Calculated properties

compound  space group  case  method  remark  isotropic hyperfine constant a(²⁹Si) [MHz]  b(²⁹Si) (A∥ = a + 2b) [MHz]
beta-silicon nitride  -  v_N, charge -2, spin 1/2, on the N site with 3 Si at a mean 1.74 Å, about Cs symmetry, nucleus: Si with 3 N at 1.79 to 1.82 Å and 1 Si at 2.47 Å, 2.47 Å from the atom with the most spin, mean of 2 alike  DD-PBE0 on HSE06 geometries  the isotropic part lacks core polarization  -80.9  -15.8
4H-SiC  P63mc  interstitial W, 4H polytype, charge +1, spin 1/2, about C3v symmetry, nucleus: Si with 4 C at 1.86 to 1.89 Å, 4.93 Å from the atom with the most spin, mean of 3 alike  HSE  the isotropic part lacks core polarization  -6.04  -0.37
diamond cubic silicon  -  Nᵢ, charge 0, spin 1/2, about Cs symmetry, nucleus: Si with 4 Si at 2.33 to 2.36 Å, 3.72 Å from the atom with the most spin, mean of 2 alike  PBEsol on HSE06 geometries  the isotropic part lacks core polarization  -16.6  -3.03
quartz (silica)  P3₂21  Oᵢ, charge -1, spin 1/2, about C1 symmetry, nucleus: Si with 5 O at 1.64 to 1.80 Å, 1.7 Å from the atom with the most spin  PBEsol on HSE06 geometries  the isotropic part lacks core polarization  35.3  -1.31
zinc-blende SiGe  F-43m  interstitial Ge, an ordered alloy, charge +1, spin 1/2, about Cs symmetry, nucleus: Si with 4 Ge at 2.40 to 2.51 Å and 1 Si at 2.44 Å, 2.44 Å from the atom with the most spin, mean of 2 alike  DD-PBE0 on HSE06 geometries  this charge is never the stable one; the isotropic part lacks core polarization  -41.4  -2.01
Si2N2O  Cmc21  Ti on Si's site, charge -2, spin 1, about C1 symmetry, nucleus: Si with 3 N at 1.64 to 1.76 Å and 1 O at 1.65 Å, 2.98 Å from the atom with the most spin, mean of 2 alike  HSE  this charge is never the stable one; the ground state is unsure; the isotropic part lacks core polarization  -12.6  0.54